Simulation summary

Crystal & Functional & Remark & Standard deviation across samples of the (+1/-1) charge transition level, using the most stable site for each charge state (hydride only for charge -1) [eV] \\
\hline
hydrogen interstitial (H_i) in a-In-Sn-Zn-O with In:Sn:Zn = 1:1:1 & DD-PBE0 & a learned potential made the glass; not checked against measurements & 0.14 \\